Q: What does PBEsol give for a (11-20) thin film of InN (thickness t ≈ 7 Å)?
A: The E_vac − E_VBM is 5.43 eV.

Q: What does PBEsol+D3(BJ) give for a sheet of BiInSe3 (R3m) (2 layers) (remark: doubtful)?
A: The E_vac − E_VBM is 6.01 eV.

Task: estimate the HSE06@PBE result for a (100) thin film of InGa2P2As (~8 Å thick, indexed on the ordered crystal's axes).
Answer: E_vac − E_VBM 5.52 eV

Q: What does TPSS give for the (1 1 0) face of ordered Sn0.5Ge0.5Se0.5Te0.5 (P4mm, no. 99) (thickness t = 8.9 Å)?
A: The E_vac − E_VBM is 4.37 eV.